Simulation summary

GGA-PBEsol gives Fe9Al8In4 (P1, triclinic) a D(E) averaged from about 0.4 eV below to about 0.4 eV above EF of 0.621 states/eV per atom, a spin polarisation near the Fermi level of -36.49 %, a max. atomic spin moment ms of 2.111 Bohr magnetons and an energy relative to the composition-weighted average of Fe3Al4 and Fe3In4 in their C2/m forms of 34.12 meV atom⁻¹.